Calculated properties

1. trigonal Al₂LuYO₆ (P3̄m1), -0.8% biaxial strain in the (10-10) plane: MACE-MPA-0+D3(BJ) (machine-learned potential) volume per atom 11.4 A^3/atom